First-principles data

The band of the rock of CH3 bonded to Si (the higher in wavenumber of 2 such; 2 modes per cell) at the reacting site after the step O-H* + SiMe3(NEt2) → O-SiMe2(NEt2)* + CH4 on α-cristobalite SiO2(101) with 4.9 single silanols per nm² (1.6 nm² cell) was studied in r²SCAN+rVV10 (remark: such values missed their lab check in r2SCAN+rVV10; the product may have lower forms), where its lower end of the band's harmonic frequency range equals 834 cm⁻¹, its ω_harm (highest mode of the band) equals 857 cm⁻¹, its harmonic infrared absorption frequency for surface-normal polarisation equals 857 cm⁻¹ and its harmonic vibrational wavenumber for polarisation in the surface plane equals 837 cm⁻¹.
Within r²SCAN+rVV10, an unsupported w-GaN(0001) film (P6_3mc, 10 cation layers) (2×2 cell, with 1 × (N³⁻ added on the positive face and N³⁻ taken off on the negative face) per 35 Å² cell) (remark: not checked against measurements) is found to have an interlayer spacing between cation layers 1 and 2 (numbered from the positively polarized surface) of 2.608 angstrom, an interlayer spacing between cation layers 2 and 3 (numbered from the positively polarized surface) of 2.595 angstrom, an interlayer spacing between cation layers 3 and 4 (numbered from the positively polarized surface) of 2.590 angstrom, an interlayer spacing between cation layers 4 and 5 (numbered from the positively polarized surface) of 2.589 angstrom, an interlayer spacing between cation layers 5 and 6 (numbered from the positively polarized surface) of 2.588 angstrom and an interlayer spacing between cation layers 6 and 7 (numbered from the positively polarized surface) of 2.588 angstrom.